## unpassivated Si(111)-2×2 surface with silicon adatoms, reaction BH3(g) → BH2* + H* (dissociative adsorption; BH2 goes to the Si rest atom and H to the Si adatom) at an adatom and the nearest rest atom (bare Si and bare Si), lateral cell area of 1.54 nm²
r²SCAN+rVV10 results
zero-point correction to the activation barrier (from the adsorbed state): -0.04 eV
zero-point correction to the transition-state energy (relative to the separated reactants): 0.02 eV
zero-point correction to the adsorption energy before reaction: 0.07 eV
zero-point correction to the reaction energy (from the separated reactants to the product): 0.07 eV